Calculated properties

Task: estimate the harmonic transition-state theory on r2SCAN+rVV10//rev-vdW-DF2 result for the reaction Ru(tmm)* → Ru* + tmm* on Ru(0001) (tmm: trimethylenemethane) (remark: the same calculation in rev-vdW-DF2 missed its lab check on barriers).
Answer: log10 k_fwd (s⁻¹) at 200 °C 5.3, log10 k_fwd (s⁻¹) at 300 °C 6.6, log10 k_fwd (s⁻¹) at 400 °C 7.5 and log₁₀(k_−1/s⁻¹), reverse step, per site with θ = 1 for each reacting adsorbate, T = 300 °C 5.2

Task: estimate the harmonic transition-state theory on rev-vdW-DF2 result for the reaction CH3* + O* → CH2* + OH* on Pt(111) (remark: this method missed its lab check on barriers).
Answer: log10 of the forward reaction rate per site in s⁻¹ at unit coverages and 200 °C -2.0, log10 of the forward reaction rate per site in s⁻¹ at unit coverages and 300 °C 0.5, log10 of the forward reaction rate per site in s⁻¹ at unit coverages and 400 °C 2.2 and log₁₀(k_−1/s⁻¹), reverse step, per site with θ = 1 for each reacting adsorbate, T = 300 °C 2.4

Q: What does harmonic transition-state theory on RPBE//rev-vdW-DF2 give for the loss of one H atom from adsorbed CH₃CH(CH₃)NC(CH₃)NC(CH₂)CH₃ to the Cu(111) surface, leaving CH₃CH(CH₃)NC(CH₃)NC(CH₂)CH₂* and H*?
A: The log10 k_fwd (s⁻¹) at 200 °C is 2.1, the log10 k_fwd (s⁻¹) at 300 °C is 4.0, the log10 k_fwd (s⁻¹) at 400 °C is 5.3 and the log₁₀(k_−1/s⁻¹), reverse step, per site with θ = 1 for each reacting adsorbate, T = 300 °C is 8.2.

Q: What does harmonic transition-state theory on RPBE//rev-vdW-DF2 give for the reaction Ir(cyclo[CH2CHCHCHCHCH])(MeCp)* → Ir(MeCp)* + cyclo[CH2CHCHCHCHCH]* on Ir(211) (remark: a pose with a barely broken bond is lower; an earlier saddle may be higher)?
A: The log10 k_fwd (s⁻¹) at 200 °C is 13.0, the log10 k_fwd (s⁻¹) at 300 °C is 13.1 and the log10 k_fwd (s⁻¹) at 400 °C is 13.0.

Task: estimate the harmonic transition-state theory on RPBE//rev-vdW-DF2 result for the PF₃* → PF₂* + F* step on the Ni-terminated δ-Ni₂Si(100) slab (axes b < a < c).
Answer: log10 k_fwd (s⁻¹) at 200 °C -1.3, log10 k_fwd (s⁻¹) at 300 °C 1.2, log10 k_fwd (s⁻¹) at 400 °C 2.9, log₁₀(k_−1/s⁻¹), reverse step, per site with θ = 1 for each reacting adsorbate, T = 300 °C 1.3 and log10 of the reaction probability per gas-surface collision at 300 °C -5.8

Q: What does harmonic transition-state theory on r2SCAN+rVV10//rev-vdW-DF2 give for the reaction Rh(acac)2* + O* → Rh(acac)* + CH3C(O)2CHC(CH3)O* on Rh(111) (acac: acetylacetonate) (remark: the same calculation in rev-vdW-DF2 missed its lab check on barriers; close to its periodic image, so may depend on the cell's size; DFT didn't follow the whole path; the slab's lower magnetic state isn't used)?
A: The log10 of the forward reaction rate per site in s⁻¹ at unit coverages and 200 °C is -12.2, the log10 of the forward reaction rate per site in s⁻¹ at unit coverages and 300 °C is -7.4, the log10 of the forward reaction rate per site in s⁻¹ at unit coverages and 400 °C is -4.1 and the log₁₀(k_−1/s⁻¹), reverse step, per site with θ = 1 for each reacting adsorbate, T = 300 °C is 7.6.

Q: What does harmonic transition-state theory on optB88-vdW//rev-vdW-DF2 give for AlH(CH₃)₂Cl* + TiCl₃* -> Ti(CH₃)Cl₃* + AlH(CH₃)Cl* on γ-TiAl(110) with Al termination (remark: the same calculation in rev-vdW-DF2 missed its lab check on barriers; a bond is so stretched that an adsorbate may be little more than its pieces)?
A: The log10 of the forward reaction rate per site in s⁻¹ at unit coverages and 200 °C is 5.9, the log10 of the forward reaction rate per site in s⁻¹ at unit coverages and 300 °C is 7.0 and the log10 of the forward reaction rate per site in s⁻¹ at unit coverages and 400 °C is 7.8.

Task: estimate the harmonic transition-state theory on r2SCAN+rVV10//rev-vdW-DF2 result for scission of surface-bound Mo(CH₂CHCH₂)(CO) into surface-bound Mo(CH₂CHCH₂) and CO on Mo(110) (remark: the same calculation in rev-vdW-DF2 missed its lab check on barriers).
Answer: log10 k_fwd (s⁻¹) at 200 °C 2.1, log10 k_fwd (s⁻¹) at 300 °C 4.0, log10 k_fwd (s⁻¹) at 400 °C 5.5 and log₁₀(k_−1/s⁻¹), reverse step, per site with θ = 1 for each reacting adsorbate, T = 300 °C 8.4

Q: What does harmonic transition-state theory on RPBE//rev-vdW-DF2 give for the reaction Si2H6* → 2 SiH3* on Mo/Si-terminated tetragonal MoSi2(110) (remark: an adsorbate has partly split; it probably has a faster way to split)?
A: The log10 k_fwd (s⁻¹) at 200 °C is 7.8, the log10 k_fwd (s⁻¹) at 300 °C is 8.7 and the log10 k_fwd (s⁻¹) at 400 °C is 9.2.

Q: What does harmonic transition-state theory on r2SCAN+rVV10//rev-vdW-DF2 give for the elementary step CHOH* + * → CH* + OH* on Al-terminated RuAl(100) (remark: the same calculation in rev-vdW-DF2 missed its lab check on barriers)?
A: The log10 k_fwd (s⁻¹) at 200 °C is 12.6, the log10 k_fwd (s⁻¹) at 300 °C is 12.7, the log10 k_fwd (s⁻¹) at 400 °C is 12.7 and the log₁₀(k_−1/s⁻¹), reverse step, per site with θ = 1 for each reacting adsorbate, T = 300 °C is 0.0.

Q: What does harmonic transition-state theory on RPBE//rev-vdW-DF2 give for the reaction H₂O* + Cl* → HCl* + OH* on Al-terminated θ-CuAl₂(001) (remark: a lower minimum lies just before the saddle)?
A: The log10 of the forward reaction rate per site in s⁻¹ at unit coverages and 200 °C is 4.9, the log10 of the forward reaction rate per site in s⁻¹ at unit coverages and 300 °C is 6.1 and the log10 of the forward reaction rate per site in s⁻¹ at unit coverages and 400 °C is 6.9.

Q: What does harmonic transition-state theory on r2SCAN+rVV10//rev-vdW-DF2 give for the reaction cyclo[CH2CH2CH2CHCH]* → cyclo[CH2CH2CHCHCH]* + H* on Sc/Si-terminated ScSi(010) (axes c < a < b) (remark: the same calculation in rev-vdW-DF2 missed its lab check on barriers; the program warned about an electronic state)?
A: The log10 k_fwd (s⁻¹) at 200 °C is 6.2, the log10 k_fwd (s⁻¹) at 300 °C is 7.4, the log10 k_fwd (s⁻¹) at 400 °C is 8.2, the log₁₀(k_−1/s⁻¹), reverse step, per site with θ = 1 for each reacting adsorbate, T = 300 °C is 3.6 and the log10 of the reaction probability per gas-surface collision at 300 °C is -1.6.

Q: What does harmonic transition-state theory on optB88-vdW//rev-vdW-DF2 give for Al(N(CH₃)₂)Cl* → Al(N(CH₃)₂)* + Cl* on the Al/Ir-terminated IrAl(110) surface (remark: the same calculation in rev-vdW-DF2 missed its lab check on barriers)?
A: The log10 k_fwd (s⁻¹) at 200 °C is 4.0, the log10 k_fwd (s⁻¹) at 300 °C is 5.7, the log10 k_fwd (s⁻¹) at 400 °C is 6.9 and the log₁₀(k_−1/s⁻¹), reverse step, per site with θ = 1 for each reacting adsorbate, T = 300 °C is 11.3.

Q: What does harmonic transition-state theory on optB88-vdW//rev-vdW-DF2 give for scission of surface-bound CH₃N(C)CH₂CN(CH)CH₃ into surface-bound CH₃N(C)CH₂CNCH₃ and CH on Ni(111) (remark: the same calculation in rev-vdW-DF2 missed its lab check on barriers)?
A: The log10 k_fwd (s⁻¹) at 200 °C is 8.4, the log10 k_fwd (s⁻¹) at 300 °C is 9.1, the log10 k_fwd (s⁻¹) at 400 °C is 9.7 and the log₁₀(k_−1/s⁻¹), reverse step, per site with θ = 1 for each reacting adsorbate, T = 300 °C is 1.1.

Q: What does harmonic transition-state theory on r2SCAN+rVV10//rev-vdW-DF2 give for splitting of chemisorbed CNH into adsorbed CN and a hydrogen adatom on Si-terminated C54-type TiSi₂(111) (remark: the same calculation in rev-vdW-DF2 missed its lab check on barriers; the surface itself rearranges)?
A: The log10 k_fwd (s⁻¹) at 200 °C is 3.8, the log10 k_fwd (s⁻¹) at 300 °C is 5.5, the log10 k_fwd (s⁻¹) at 400 °C is 6.7 and the log₁₀(k_−1/s⁻¹), reverse step, per site with θ = 1 for each reacting adsorbate, T = 300 °C is 4.7.

Task: estimate the harmonic transition-state theory on RPBE//rev-vdW-DF2 result for Mo((CH₃)₃CN)(NH)(ad) → Mo(NH)(ad) + (CH₃)₃CN(ad) (β-Mo₂N(001) slab, Mo/N termination) (remark: the program warned about an electronic state; only an estimate, as no saddle converged).
Answer: log10 k_fwd (s⁻¹) at 200 °C -4.5, log10 k_fwd (s⁻¹) at 300 °C -1.5, log10 k_fwd (s⁻¹) at 400 °C 0.6 and log₁₀(k_−1/s⁻¹), reverse step, per site with θ = 1 for each reacting adsorbate, T = 300 °C 9.8

Q: What does harmonic transition-state theory on rev-vdW-DF2 give for C6* (chain) → CCCC* + C2* on Si-terminated NiSi₂(111) (chain-C6: a chain of bare carbon atoms) (remark: this method missed its lab check on barriers; the surface itself rearranges)?
A: The log10 k_fwd (s⁻¹) at 200 °C is -4.8, the log10 k_fwd (s⁻¹) at 300 °C is -1.4, the log10 k_fwd (s⁻¹) at 400 °C is 0.9 and the log₁₀(k_−1/s⁻¹), reverse step, per site with θ = 1 for each reacting adsorbate, T = 300 °C is 7.4.

Task: estimate the harmonic transition-state theory on r2SCAN+rVV10//rev-vdW-DF2 result for the reaction Al(CH3CH(CH2)CH3)F* → AlF* + CH3CH(CH2)CH3* on Al/Ni-terminated NiAl(110) (remark: the same calculation in rev-vdW-DF2 missed its lab check on barriers).
Answer: log10 k_fwd (s⁻¹) at 200 °C 4.4, log10 k_fwd (s⁻¹) at 300 °C 5.8, log10 k_fwd (s⁻¹) at 400 °C 6.8 and log₁₀(k_−1/s⁻¹), reverse step, per site with θ = 1 for each reacting adsorbate, T = 300 °C 11.4

Q: What does harmonic transition-state theory on r2SCAN+rVV10//rev-vdW-DF2 give for the reaction RhH(PF₃)₄* + H* → Rh(PF₃)₄* + H₂* on the Al/Rh-terminated RhAl(110) surface (remark: the same calculation in rev-vdW-DF2 missed its lab check on barriers; the barrier may be too low, as DFT didn't follow the whole path)?
A: The log10 of the forward reaction rate per site in s⁻¹ at unit coverages and 200 °C is 5.2, the log10 of the forward reaction rate per site in s⁻¹ at unit coverages and 300 °C is 6.7, the log10 of the forward reaction rate per site in s⁻¹ at unit coverages and 400 °C is 7.7 and the log₁₀(k_−1/s⁻¹), reverse step, per site with θ = 1 for each reacting adsorbate, T = 300 °C is -3.8.

Q: What does harmonic transition-state theory on rev-vdW-DF2 give for the reaction Ni(tmeda)Cl2* + SiI3* → Ni(tmeda)Cl* + SiClI3* on Ni/Si-terminated NiSi(111) (tmeda: tetramethylethylenediamine) (remark: this method missed its lab check on barriers; the path may rise further; only an estimate, as no saddle converged)?
A: The log10 of the forward reaction rate per site in s⁻¹ at unit coverages and 200 °C is 5.2, the log10 of the forward reaction rate per site in s⁻¹ at unit coverages and 300 °C is 6.4, the log10 of the forward reaction rate per site in s⁻¹ at unit coverages and 400 °C is 7.2 and the log₁₀(k_−1/s⁻¹), reverse step, per site with θ = 1 for each reacting adsorbate, T = 300 °C is 4.8.

Task: estimate the harmonic transition-state theory on r2SCAN+rVV10//rev-vdW-DF2 result for scission of surface-bound WO(CH₃)Cl₃ into surface-bound WOCl₃ and CH₃ on W(110) (remark: the same calculation in rev-vdW-DF2 missed its lab check on barriers; no saddle, as the path falls straight to the products; further bonds break past the saddle).
Answer: log10 k_fwd (s⁻¹) at 200 °C 12.7, log10 k_fwd (s⁻¹) at 300 °C 12.8, log10 k_fwd (s⁻¹) at 400 °C 12.9 and log₁₀(k_−1/s⁻¹), reverse step, per site with θ = 1 for each reacting adsorbate, T = 300 °C 2.1

Task: estimate the harmonic transition-state theory on RPBE//rev-vdW-DF2 result for COH* → CO* + H* on the Al-terminated Al₃Ti(110) surface.
Answer: log10 k_fwd (s⁻¹) at 200 °C 5.6, log10 k_fwd (s⁻¹) at 300 °C 6.9, log10 k_fwd (s⁻¹) at 400 °C 7.8 and log₁₀(k_−1/s⁻¹), reverse step, per site with θ = 1 for each reacting adsorbate, T = 300 °C -1.5

Q: What does harmonic transition-state theory on r2SCAN+rVV10//rev-vdW-DF2 give for the NH* + O* → OH* + N* step on the Al/Co-terminated (110) facet of CoAl (remark: the same calculation in rev-vdW-DF2 missed its lab check on barriers; the slab's lower magnetic state isn't used)?
A: The log10 of the forward reaction rate per site in s⁻¹ at unit coverages and 200 °C is -2.1, the log10 of the forward reaction rate per site in s⁻¹ at unit coverages and 300 °C is 0.6, the log10 of the forward reaction rate per site in s⁻¹ at unit coverages and 400 °C is 2.5 and the log₁₀(k_−1/s⁻¹), reverse step, per site with θ = 1 for each reacting adsorbate, T = 300 °C is 3.0.

Task: estimate the harmonic transition-state theory on RPBE//rev-vdW-DF2 result for the dissociation of adsorbed SiHCl₂ into adsorbed SiCl₂ and H on the Co/Si-terminated CoSi₂(110) surface.
Answer: log10 k_fwd (s⁻¹) at 200 °C 12.6, log10 k_fwd (s⁻¹) at 300 °C 12.8, log10 k_fwd (s⁻¹) at 400 °C 12.9 and log₁₀(k_−1/s⁻¹), reverse step, per site with θ = 1 for each reacting adsorbate, T = 300 °C 12.9